{"formula": "RbMg(CO3)F (10-10)", "sg": "P-62m, hexagonal", "xc": "r²SCAN", "surface energy γ [J/m^2]": 0.68}
{"formula": "HfP2S6", "sg": "Fdd2, orthorhombic", "xc": "r²SCAN", "atomic volume [Å³ per atom]": 27.7}
{"formula": "Ag2GeTe3", "sg": "Cc, monoclinic", "case": "spin polarisation off", "xc": "r²SCAN", "theoretical density [g/cm^3]": 5.94, "atomization energy per atom [eV atom⁻¹]": 2.83}
{"formula": "NiZr2N2", "sg": "I4/mmm", "case": "(110) surface", "xc": "RPBE", "N adsorption energy (RPBE) [eV]": -0.76}
{"formula": "Nb2Cu3Ga", "sg": "P63/mmc", "case": "(10-11) surface", "xc": "r²SCAN", "surface energy γ [J/m^2]": 2.12}
{"formula": "Sn2AsTe4", "sg": "C2/m, monoclinic", "xc": "r2SCAN+rVV10", "modulus of rigidity (G) [GPa]": 15, "elastic modulus [GPa]": 40}
{"formula": "Mg3SbN", "sg": "Pm-3m", "case": "Na on Mg's site", "xc": "a hydrogen-like model (on r2SCAN's band mass)", "remark": "a hydrogen-like estimate", "HSE06 defect acceptor level above the VBM [eV]": 0.01, "HSE06 depth of the defect's deepest level from the nearer band edge [eV]": 0.01}
{"formula": "Cu2MgSnTe4", "sg": "I-42m, tetragonal", "xc": "r2SCAN+rVV10", "atomic volume [Å³ per atom]": 29.5}